Calculated properties

diffusion of the Si self-interstitial along the coincidence interface of tetragonal MoSi2(110) with N-terminated TiN(111), matched at 4:9 surface cells, rotated by 0.1°, TiN strained by 0.9% and 0.6% | RPBE (remark: the same calculation in r2SCAN missed its lab check; an idealized interface) | segregation energy from the same defect in bulk MoSi2 (negative if bound) -4.94 eV